Calculated properties

Crystal & Symmetry & System & Method & Remark & Result \\
\hline
gaseous BCl3(OH2) & - & name: aquatrichloroboron & ωB97M-V without VV10//ωB97X-D3(BJ) & - & μ 4.74 D \\
amorphous gallium zinc oxide (1:5 Ga:Zn) with one O replaced by N & - & where the host O had one 1.82 Å bond to Ga and three bonds to Zn of 1.94, 2.07 and 2.11 Å & r2SCAN & a learned potential made the glass; not checked against measurements, and a related check on crystals missed; the RPA puts such levels lower in energy; one site in one model; includes a lasting rearrangement of the glass & (+/-) charge transition level below the CBM 0.66 eV \\
4-layer WS$_{2}$ slab with the stacking sequence AbA BcB CbC BcB & - & stacking listed bottom to top, anions in uppercase & r2SCAN+rVV10 & not checked against measurements & valence band maximum at the Γ point with respect to the top-surface vacuum level -5.362 eV; projected weight of the highest-energy valence band state on layer 1 from the bottom 9 %; projected weight of the highest-energy valence band state on layer 2 from the bottom 40 %; projected weight of the highest-energy valence band state on layer 3 from the bottom 40 %; projected weight of the highest-energy valence band state on layer 4 from the bottom 11 %; CBM energy at 0.53 of the distance from Γ to K, referenced to the top-surface vacuum level -4.073 eV \\
TaN & P$\bar{6}$m2, No. 187 & freestanding 1.3 nm (0001) film, thickness 9 atomic layers, two Ta-terminated surfaces, T = 300 K, I ∥ [11$\bar{2}$0] & r2SCAN & not checked against measurements; magnetic here, unlike the bulk, perhaps spuriously; functionals differ widely on its moments; another spin state competes & width-normalized ballistic conductance at ΔE$_{F}$ = -0.2 eV 9.27 G₀/nm; width-normalized ballistic conductance at ΔE$_{F}$ = -0.1 eV 7.61 G₀/nm; width-normalized ballistic conductance at ΔE$_{F}$ = +0.1 eV 5.67 G₀/nm; width-normalized ballistic conductance at ΔE$_{F}$ = +0.2 eV 5.01 G₀/nm \\